{"compound": "K2PdH6", "space_group": "#225", "method": "WC", "Voigt–Reuss–Hill shear modulus [GPa]": 9.26, "modulus of elasticity (Hill average) [GPa]": 23.19, "stiffness matrix element C11 [GPa]": 27.86, "stiffness matrix element C12 [GPa]": 9.50, "stiffness matrix element C44 [GPa]": 9.31}
{"compound": "LiHfRhGe", "space_group": "#216", "method": "GGA-PBEsol", "Voigt–Reuss–Hill shear modulus [GPa]": 72.46, "modulus of elasticity (Hill average) [GPa]": 187.9, "stiffness matrix element C11 [GPa]": 209.4, "stiffness matrix element C12 [GPa]": 126.8, "stiffness matrix element C44 [GPa]": 105.5}
{"compound": "LaScPtPdZn4", "space_group": "#38", "method": "PET-OMat-S (machine-learned potential)", "Voigt–Reuss–Hill shear modulus [GPa]": 22.16, "modulus of elasticity (Hill average) [GPa]": 60.97, "Poisson's ratio (Hill)": 0.376, "aggregate compressional wave velocity VP [km s⁻¹]": 3.679, "transverse sound velocity vt of the polycrystalline aggregate [km s⁻¹]": 1.640, "Debye temperature from elastic wave velocities [K]": 207.1}
{"compound": "ordered Sr0.5Ca0.5Te2", "space_group": "#125", "method": "GGA-PBEsol", "Voigt–Reuss–Hill shear modulus [GPa]": 21.73, "modulus of elasticity (Hill average) [GPa]": 54.97, "stiffness matrix element C11 [GPa]": 65.77, "stiffness matrix element C12 [GPa]": 43.24, "stiffness matrix element C13 [GPa]": 20.77, "stiffness matrix element C33 [GPa]": 56.40}
{"compound": "Co5Pd3", "space_group": "Pmm2", "method": "EAM (force field)", "Voigt–Reuss–Hill shear modulus [GPa]": 54.74, "modulus of elasticity (Hill average) [GPa]": 149.1, "Poisson's ratio (Hill)": 0.361, "aggregate compressional wave velocity VP [km s⁻¹]": 5.018, "transverse sound velocity vt of the polycrystalline aggregate [km s⁻¹]": 2.337, "Debye temperature from elastic wave velocities [K]": 335.7}
{"compound": "LaAgInGa2", "space_group": "#44", "method": "PET-OMat-S (machine-learned potential)", "Voigt–Reuss–Hill shear modulus [GPa]": 29.97, "modulus of elasticity (Hill average) [GPa]": 77.93, "Poisson's ratio (Hill)": 0.300, "aggregate compressional wave velocity VP [km s⁻¹]": 3.792, "transverse sound velocity vt of the polycrystalline aggregate [km s⁻¹]": 2.027, "Debye temperature from elastic wave velocities [K]": 237.7}
{"compound": "La2AgPtGa4Al8", "space_group": "#139", "method": "PET-OMat-S (machine-learned potential)", "Voigt–Reuss–Hill shear modulus [GPa]": 33.37, "modulus of elasticity (Hill average) [GPa]": 88.05, "stiffness matrix element C11 [GPa]": 118.3, "stiffness matrix element C12 [GPa]": 50.40, "stiffness matrix element C13 [GPa]": 72.23, "stiffness matrix element C33 [GPa]": 105.6}
{"compound": "CoPt12Pd3", "space_group": "#123", "method": "EAM (force field)", "Voigt–Reuss–Hill shear modulus [GPa]": 67.49, "modulus of elasticity (Hill average) [GPa]": 187.6, "stiffness matrix element C11 [GPa]": 351.0, "stiffness matrix element C12 [GPa]": 255.5, "stiffness matrix element C13 [GPa]": 251.7, "stiffness matrix element C33 [GPa]": 335.5}
{"compound": "BeHg3S2Te2", "space_group": "R3m", "method": "r²SCAN", "Voigt–Reuss–Hill shear modulus [GPa]": 14.51, "modulus of elasticity (Hill average) [GPa]": 39.76, "stiffness matrix element C11 [GPa]": 72.36, "stiffness matrix element C12 [GPa]": 35.66, "stiffness matrix element C13 [GPa]": 36.52, "stiffness matrix element C33 [GPa]": 101.6}
{"compound": "TiIr4In3", "space_group": "#139", "method": "MACE-MPA-0 (machine-learned potential)", "Voigt–Reuss–Hill shear modulus [GPa]": 71.75, "modulus of elasticity (Hill average) [GPa]": 192.2, "stiffness matrix element C11 [GPa]": 279.7, "stiffness matrix element C12 [GPa]": 137.7, "stiffness matrix element C13 [GPa]": 174.7, "stiffness matrix element C33 [GPa]": 260.4}
{"compound": "Zn3Hg3S4Te2", "space_group": "#156", "method": "Stillinger-Weber (force field)", "Voigt–Reuss–Hill shear modulus [GPa]": 24.18, "modulus of elasticity (Hill average) [GPa]": 66.10, "stiffness matrix element C11 [GPa]": 123.7, "stiffness matrix element C12 [GPa]": 71.08, "stiffness matrix element C13 [GPa]": 62.72, "stiffness matrix element C33 [GPa]": 107.9}
{"compound": "CsNa2As", "space_group": "#160", "method": "SevenNet-0 (machine-learned potential)", "Voigt–Reuss–Hill shear modulus [GPa]": 7.46, "modulus of elasticity (Hill average) [GPa]": 18.42, "stiffness matrix element C11 [GPa]": 31.26, "stiffness matrix element C12 [GPa]": 7.94, "stiffness matrix element C13 [GPa]": 5.75, "stiffness matrix element C33 [GPa]": 12.83}
{"compound": "Ge8H24N6NiO4", "space_group": "P-1", "method": "rVV10", "Voigt–Reuss–Hill shear modulus [GPa]": 4.65, "modulus of elasticity (Hill average) [GPa]": 12.19, "maximum spin magnetic moment on a single atom [μ_B]": 1.467, "Poisson's ratio (Hill)": 0.311}
{"compound": "indium sulfide", "space_group": "#11", "method": "GGA-PBEsol", "Voigt–Reuss–Hill shear modulus [GPa]": 15.37, "modulus of elasticity (Hill average) [GPa]": 40.62, "Poisson's ratio (Hill)": 0.322, "aggregate compressional wave velocity VP [km s⁻¹]": 3.525, "transverse sound velocity vt of the polycrystalline aggregate [km s⁻¹]": 1.808}
{"compound": "Mg2GeO4", "space_group": "I-42d", "method": "rigid-ion Morse (force field)", "Voigt–Reuss–Hill shear modulus [GPa]": 31.61, "modulus of elasticity (Hill average) [GPa]": 86.08, "stiffness matrix element C11 [GPa]": 118.2, "stiffness matrix element C12 [GPa]": 80.81, "stiffness matrix element C13 [GPa]": 110.4, "stiffness matrix element C33 [GPa]": 160.8, "experimental value": "Mg2GeO4 (spinel, Fd-3m): shear modulus 110 GPa (single crystal, 298 K)"}
{"compound": "HfV5Cr2", "space_group": "I4/mmm", "method": "SevenNet-l3i5 (machine-learned potential)", "Voigt–Reuss–Hill shear modulus [GPa]": 35.89, "modulus of elasticity (Hill average) [GPa]": 100.9, "stiffness matrix element C11 [GPa]": 249.7, "stiffness matrix element C12 [GPa]": 144.7, "stiffness matrix element C13 [GPa]": 141.5, "stiffness matrix element C33 [GPa]": 240.7}
{"compound": "HfAgSi2", "space_group": "#129", "method": "HSE06", "Voigt–Reuss–Hill shear modulus [GPa]": 76.02, "modulus of elasticity (Hill average) [GPa]": 190.7, "stiffness matrix element C11 [GPa]": 223.6, "stiffness matrix element C12 [GPa]": 116.2, "stiffness matrix element C13 [GPa]": 80.74, "stiffness matrix element C33 [GPa]": 178.7}
{"compound": "Ti2Ta2CoAl7", "space_group": "#44", "method": "PET-OMat-S (machine-learned potential)", "Voigt–Reuss–Hill shear modulus [GPa]": 71.13, "modulus of elasticity (Hill average) [GPa]": 179.6, "Poisson's ratio (Hill)": 0.263, "aggregate compressional wave velocity VP [km s⁻¹]": 5.928, "transverse sound velocity vt of the polycrystalline aggregate [km s⁻¹]": 3.362, "Debye temperature from elastic wave velocities [K]": 446.3}
{"compound": "Ti2SiWC4", "space_group": "#156", "method": "MACE-MPA-0 (machine-learned potential)", "Voigt–Reuss–Hill shear modulus [GPa]": 53.98, "modulus of elasticity (Hill average) [GPa]": 145.2, "stiffness matrix element C11 [GPa]": 242.2, "stiffness matrix element C12 [GPa]": 134.5, "stiffness matrix element C13 [GPa]": 104.9, "stiffness matrix element C33 [GPa]": 238.3}
{"compound": "Ba3ZnO4", "space_group": "#167", "method": "GGA-PBEsol", "Voigt–Reuss–Hill shear modulus [GPa]": 34.42, "modulus of elasticity (Hill average) [GPa]": 90.21, "stiffness matrix element C11 [GPa]": 142.2, "stiffness matrix element C12 [GPa]": 61.68, "stiffness matrix element C13 [GPa]": 52.77}
{"compound": "LaCr2AlO6", "space_group": "#146", "method": "MACE-MPA-0+D3(BJ) (machine-learned potential)", "remark": "not the ground state", "Voigt–Reuss–Hill shear modulus [GPa]": 80.34, "modulus of elasticity (Hill average) [GPa]": 211.9, "stiffness matrix element C11 [GPa]": 322.4, "stiffness matrix element C12 [GPa]": 154.2, "stiffness matrix element C13 [GPa]": 126.0, "stiffness matrix element C33 [GPa]": 300.8}
{"compound": "Ag2HgSnS2Te2", "space_group": "Aem2", "method": "PET-OMat-S (machine-learned potential)", "Voigt–Reuss–Hill shear modulus [GPa]": 13.94, "modulus of elasticity (Hill average) [GPa]": 37.33, "Poisson's ratio (Hill)": 0.339, "aggregate compressional wave velocity VP [km s⁻¹]": 3.106, "transverse sound velocity vt of the polycrystalline aggregate [km s⁻¹]": 1.534, "Debye temperature from elastic wave velocities [K]": 165.1}
{"compound": "Ti2TaMn", "space_group": "#139", "method": "PET-OMat-S (machine-learned potential)", "Voigt–Reuss–Hill shear modulus [GPa]": 58.98, "modulus of elasticity (Hill average) [GPa]": 157.1, "stiffness matrix element C11 [GPa]": 221.4, "stiffness matrix element C12 [GPa]": 153.8, "stiffness matrix element C13 [GPa]": 101.6, "stiffness matrix element C33 [GPa]": 242.3}
{"compound": "Zn3SeTe2", "space_group": "#15", "method": "MACE-MPA-0 (machine-learned potential)", "Voigt–Reuss–Hill shear modulus [GPa]": 17.26, "modulus of elasticity (Hill average) [GPa]": 44.73, "Poisson's ratio (Hill)": 0.295, "aggregate compressional wave velocity VP [km s⁻¹]": 3.057, "transverse sound velocity vt of the polycrystalline aggregate [km s⁻¹]": 1.648, "Debye temperature from elastic wave velocities [K]": 192.3}
{"compound": "NiMn2TiO6", "space_group": "R3", "method": "GGA-PBEsol", "Voigt–Reuss–Hill shear modulus [GPa]": 82.19, "modulus of elasticity (Hill average) [GPa]": 215.4, "stiffness matrix element C11 [GPa]": 303.9, "stiffness matrix element C12 [GPa]": 127.5, "stiffness matrix element C13 [GPa]": 136.3, "stiffness matrix element C33 [GPa]": 295.4}
{"compound": "Co4RhVS8", "space_group": "#160", "method": "PET-OMat-S (machine-learned potential)", "Voigt–Reuss–Hill shear modulus [GPa]": 40.12, "modulus of elasticity (Hill average) [GPa]": 106.1, "stiffness matrix element C11 [GPa]": 159.2, "stiffness matrix element C12 [GPa]": 72.55, "stiffness matrix element C13 [GPa]": 72.14, "stiffness matrix element C33 [GPa]": 146.5}
{"compound": "Cs3BiAs6Se12", "space_group": "#147", "method": "PET-OMat-S (machine-learned potential)", "Voigt–Reuss–Hill shear modulus [GPa]": 5.69, "modulus of elasticity (Hill average) [GPa]": 14.14, "stiffness matrix element C11 [GPa]": 22.98, "stiffness matrix element C12 [GPa]": 3.43, "stiffness matrix element C13 [GPa]": 4.60, "stiffness matrix element C33 [GPa]": 13.43}
{"compound": "PbClI", "space_group": "#129", "method": "rev-vdW-DF2", "Voigt–Reuss–Hill shear modulus [GPa]": 9.69, "modulus of elasticity (Hill average) [GPa]": 26.69, "Poisson's ratio (Hill)": 0.377}
{"compound": "Mg3Y3AuSi2", "space_group": "P-62m", "method": "PET-MAD-S 1.6 (machine-learned potential)", "Voigt–Reuss–Hill shear modulus [GPa]": 49.72, "modulus of elasticity (Hill average) [GPa]": 120.4, "stiffness matrix element C11 [GPa]": 125.7, "stiffness matrix element C12 [GPa]": 27.18, "stiffness matrix element C13 [GPa]": 51.16, "stiffness matrix element C33 [GPa]": 115.2}
{"compound": "CaInSeS", "space_group": "#160", "method": "SevenNet-0 (machine-learned potential)", "Voigt–Reuss–Hill shear modulus [GPa]": 18.27, "modulus of elasticity (Hill average) [GPa]": 48.09, "stiffness matrix element C11 [GPa]": 69.15, "stiffness matrix element C12 [GPa]": 32.20, "stiffness matrix element C13 [GPa]": 31.82, "stiffness matrix element C33 [GPa]": 62.71}
{"compound": "ZrWTi3C5", "space_group": "R3m", "method": "PET-MAD-S 1.6 (machine-learned potential)", "Voigt–Reuss–Hill shear modulus [GPa]": 166.9, "modulus of elasticity (Hill average) [GPa]": 406.0, "stiffness matrix element C11 [GPa]": 458.2, "stiffness matrix element C12 [GPa]": 123.3, "stiffness matrix element C13 [GPa]": 138.7, "stiffness matrix element C33 [GPa]": 429.0}
{"compound": "MgBeZn2Se4", "space_group": "#40", "method": "MACE-MPA-0 (machine-learned potential)", "Voigt–Reuss–Hill shear modulus [GPa]": 26.92, "modulus of elasticity (Hill average) [GPa]": 70.12, "highest Γ-point phonon frequency of the simulation cell [cm⁻¹]": 478.1, "relative energy E_rel (reference: I-42m ordering) [meV atom⁻¹]": 6.431, "Poisson's ratio (Hill)": 0.302, "aggregate compressional wave velocity VP [km s⁻¹]": 4.667}